DFT results

rhombohedral W₃TeO₁₂ (space group R-3, rhombohedral) was studied in r²SCAN+U (remark: without LO-TO splitting), where its top optical phonon equals 1044 cm⁻¹.